Computed values

At the HSE06 hybrid DFT level, Cu substituting for Te (Cu_Te) (site 1 of 5) in Ga7Te10 (R32) (1 of 20 replaced) shows a calculated widest DOS gap near the Fermi level EF of 0.856 eV and a calculated highest occupied to lowest unoccupied eigenvalue gap of 0.000 eV.